Computed values

Within RPBE-D3//r2SCAN+rVV10, GaEt3 adsorbed on Ge(100)-(2×1), with one H on each dimer atom (coverage 0.78 per nm², intact) (remark: not checked against measurements) is found to have an E_slab+ads − E_slab − E_ads,free of -0.60 eV.

NH3 on unpassivated, bare Ag(111) (molecular adsorption, coverage 0.87 nm⁻²) was studied in rev-vdW-DF2 (remark: the same calculation in r2SCAN+rVV10 missed its lab check), where its E_slab+ads − E_slab − E_ads,free equals -0.50 eV.

adsorbed B2H6 on a hydroxylated wurtzite ZnO(10-10) slab with 3.0 terminal OH, 3.0 bridging OH and 3.0 H2O per square nanometre (molecular adsorption, coverage 0.75 nm⁻²) was studied in ωB97M-V//r2SCAN+rVV10 (remark: not checked against measurements; at best metastable, as a reacted form is lower in r2SCAN+rVV10), where its E_slab+ads − E_slab − E_ads,free equals -0.36 eV.

Within r2SCAN+rVV10, SiMe4 adsorbed on bare α-Al2O3(0001) (molecular adsorption, coverage 0.73 nm⁻²) (remark: not checked against measurements) is found to have an E_slab+ads − E_slab − E_ads,free of -0.80 eV.

adsorbed O3 on a bare β-Mo2N (001) surface (molecular adsorption, coverage 0.69 nm⁻²) was studied in r2SCAN+rVV10 (remark: this method missed its lab check; the surface is metastable, as it has a lower form; at best metastable, as a reacted form is lower in r2SCAN+rVV10), where its E_slab+ads − E_slab − E_ads,free equals -5.32 eV.

Within rev-vdW-DF2, the cyclic adsorbate cyclo[CH(CH2CH3)CH2CH2CH2CH2] on an Ir(211) slab (remark: this method missed its lab check) is found to have a chemisorption or physisorption energy (negative if bound) of -0.99 eV and an E_f (vs. CH4(g), H2(g)) of 3.64 eV.

O2 adsorbed on Ru(0001) precovered with 1.3 (Cp) per nm² (1.59 nm² cell) was studied in r2SCAN+rVV10//rev-vdW-DF2 (remark: the same calculation in rev-vdW-DF2 missed its lab check on clean surfaces; an adsorbed state may be short-lived; it may split as it lands), where its chemisorption or physisorption energy (negative if bound) equals -2.32 eV.

adsorption system of XeF2 on hydroxylated HfO2(-111) (monoclinic phase), 2.3 terminal and 2.3 bridging OH nm^-2 (molecular adsorption, coverage 0.76 nm⁻²) was studied in RPBE-D3//r2SCAN+rVV10 (remark: not checked against measurements; at best metastable, as a reacted form is lower in r2SCAN+rVV10), where its E_slab+ads − E_slab − E_ads,free equals -0.72 eV.

Within r2SCAN+rVV10, AlMe2(OiPr) adsorbed on α-cristobalite SiO2(101) with 4.9 Si-CH3 per nm² (molecular adsorption, coverage 0.61 nm⁻²) (remark: not checked against measurements; counts from the monomer, though the vapour can be largely dimers) is found to have an E_slab+ads − E_slab − E_ads,free of -0.50 eV.

Within RPBE//rev-vdW-DF2, SiH3F* on Si-terminated TaSi2(10-12) (remark: the same calculation in rev-vdW-DF2 missed its lab check; some starts fell apart, so it may be short-lived) is found to have a chemisorption or physisorption energy (negative if bound) of -0.32 eV and a formation energy relative to HF(g), SiH4(g) and H2(g) of -1.30 eV.

Within HSE06-D3//r2SCAN+rVV10, (3-dimethylaminopropyl)dimethylindium adsorbed on hydroxylated β-Ga2O3(010), with 5.8 terminal OH and 5.8 bridging OH per nm² (coverage 0.73 per nm², intact) (remark: not checked against measurements; partly dissociated, with a bond stretched by over 18%; a bond of the surface opens) is found to have an E_slab+ads − E_slab − E_ads,free of -1.57 eV.

Within rev-vdW-DF2, HF on Al/Ni-terminated NiAl(110) (remark: this method missed its lab check) is found to have a chemisorption or physisorption energy (negative if bound) of -0.23 eV.